Computed values

DFT (PBEsol) gives NaMg2AlSe4 [I-42m, tetragonal] a min. optical phonon freq. at Γ (imag. as negative) of 63.04 cm^-1, a mean high-frequency relative permittivity of 4.763, a polarization-averaged long-wavelength refractive index of 2.182 and an optical anisotropy Δn (ne − no) of 0.021.
PET-OMat-S+D3(BJ) (machine-learned potential) gives NpO2F2 [R-3m, rhombohedral] a volume per atom of 16.0 Å^3/atom.
DFT-LDA predicts that the (110) surface of Ru4Ir4Ni [I4/mmm] (11.3 Å film) has a work function Φ of 5.31 eV.
r2SCAN+rVV10 predicts that Ta2Ru3Pd3 [Pmmm, orthorhombic] has a DOS within ~0.4 eV of EF of 0.663 states/eV per atom.
DFT-LDA predicts that Au2Ga2Sb (0001) [P6_3/mmc, hexagonal] (6.4 Å thick) has a DOS within ~0.2 eV of EF of 0.391 states/eV per atom.
DFT (PBEsol) gives Ga substituting for Si in BaSiSe3 [C2/m] (1 in 8) a ΔE_sub of 0.79 eV.
DFT (PBEsol) gives MgGa2Al2 (100) [I4/mmm, tetragonal] (10.3 Å thick) (remark: doubtful) a DOS within ~0.2 eV of EF of 0.366 states/eV per atom.
mBEEF gives Ge at the C position (Ge_C) (site 3 of 3) in Sn3Si4C3 [P1, triclinic] (substitution level 1/9) (remark: doubtful: it includes the strain energy of another functional's geometry) a ΔE_sub of -0.35 eV.
DFT (PBEsol) predicts that a neutral Sn-site vacancy (V_Sn) (site 2 of 2) in CuGaSn3O8 [Cm, monoclinic] (26-atom simulation cell) has a mean radial shift ⟨Δr⟩ of the defect's first neighbours (negative if inward) of 0.217 Å and a maximum host-atom displacement of 1.095 Å.
HSE06 hybrid DFT gives CaH2PbO2Br2 (010) [Cm, monoclinic] (5.8 Å thick) a γ_surf of 0.34 J/m².
HSE06+D3 predicts that an ultrathin sheet of PbZnTe2 [P3m1, trigonal] (thickness of 2 layers) has a mean nearest-neighbor separation of 2.776 Å, a thickness between the outermost atoms of 13.90 Å and an average spacing between adjacent layers of 8.211 Å.
DFT (PBEsol) gives AgHg3BiO6 [R-3c, rhombohedral] a highest zone-center phonon frequency of the computed cell of 595.1 cm^-1.
HSE06 hybrid DFT gives a (100) film of Sr6MgAg (about 9 Å thick ({110} on the underlying tetragonal axes)) a theoretical band gap of 0.00 eV.
DFT-LDA gives a neutral S vacancy (site 2 of 3) in Mo2S3Se [Pmc21] (24-atom cell, from the pure elements) a formation enthalpy of 3.48 eV.
DFT-LDA predicts that Zr at the Cu position (Zr_Cu) in Ca2CuO3 [Immm, orthorhombic] (20% Zr doping) has a DOS within ~0.4 eV of EF of 0.247 states/eV per atom.
DFT (PBEsol) predicts that a neutral Al-site vacancy (V_Al) (next to 1 N) in GaAl2N2As [P1, triclinic] (24-atom simulation cell) has a DOS within ~0.4 eV of EF of 0.175 states/eV per atom.
DFT-LDA predicts that a neutral Bi vacancy (site 1 of 3) in Sc2Bi3SbTe9 [P1] (30-atom cell, from the pure elements) (remark: doubtful: it includes the strain energy of another functional's geometry) has a formation enthalpy of 2.30 eV.
r2SCAN meta-GGA gives Nb3Bi [Pm-3n, cubic] a DOS within ~0.4 eV of EF of 0.566 states/eV per atom.
MS-PBEl gives Sn at the Ta position (Sn_Ta) in Heusler TaCo2Al (substitution level 1/8) a DOS within ~0.4 eV of EF of 0.233 states/eV per atom, a degree of spin polarisation around EF of 95.74 %, a net spin magnetic moment per cell of 15 μ_B and a largest atomic spin magnetic moment of 1.156 μ_B.
DFT (PBEsol) gives the (101) surface of Hf2Ge [I4/mcm] (8.2 Å film) a work function Φ of 3.64 eV.
r2SCAN meta-GGA predicts that Ba2IrO4 (001) [I4/mmm, tetragonal] (6.6 Å thick) has a mean nearest-neighbor separation of 2.247 Å, a height difference between the highest and lowest nuclei in the film of 4.118 Å and a shortest interatomic distance of 2.011 Å.
r2SCAN-L predicts that a neutral Si-site vacancy (V_Si) in MoIrSi [Pnma, orthorhombic] (relative to the pure elements, supercell of 24 atoms) (remark: doubtful: it includes the strain energy of another functional's geometry) has a formation enthalpy of 2.57 eV.
HISS gives Hf2Zr3C5 [C2/m, monoclinic] a DOS within ~0.2 eV of EF of 0.086 states/eV per atom.
mTASK predicts that a (110)-cut slab of HfPd2In (about 10 Å thick, with aluminum in place of the outermost indium) has a DOS within ~0.2 eV of EF of 0.462 states/eV per atom.
DFT (PBEsol) gives a neutral Zn-on-Ni antisite in CoNi2Zn [I4/mmm] (32-atom cell) a DOS within ~0.4 eV of EF of 1.103 states/eV per atom, a degree of spin polarisation around EF of -57.70 %, a net spin magnetic moment per cell of 17.37 μ_B and a largest atomic spin magnetic moment of 1.497 μ_B.
r2SCAN meta-GGA predicts that Ag3Cu7 (110) [P4/mmm, tetragonal] (6.0 Å thick) has a γ_surf of 1.39 J/m².
r2SCAN meta-GGA predicts that a neutral P-site vacancy (V_P) (site 1 of 3) in Ga4P3As [P222_1, orthorhombic] (32-atom simulation cell) has a mean radial shift ⟨Δr⟩ of the defect's first neighbours (negative if inward) of -0.159 Å and a maximum host-atom displacement of 0.259 Å.
r2SCAN meta-GGA gives a neutral S-site vacancy (V_S) (site 3 of 3) in Mg2Zn2S3Se [Pm, monoclinic] (32-atom simulation cell) a mean radial shift ⟨Δr⟩ of the defect's first neighbours (negative if inward) of -0.275 Å and a maximum host-atom displacement of 0.641 Å.
r2SCAN+D3(BJ) predicts that an ultrathin sheet of PtSSe [C2/m, monoclinic] (1 layer thick) has a theoretical direct band gap of 1.779 eV.
PET-OMat-S (machine-learned potential) predicts that Cu at the Pd position (Cu_Pd) in DyPdBi [F-43m, cubic] (substitution level 1/8) has a ΔE_sub of 1.44 eV.
r2SCAN+SOC predicts that Ba2PtSi (11-20) [R3m, rhombohedral] (6.5 Å thick) has a work function Φ of 2.46 eV.
DFT (PBEsol) predicts that DyNi2Ge2 (100) [I4/mmm, tetragonal] (4.0 Å thick) has a work function Φ of 4.25 eV.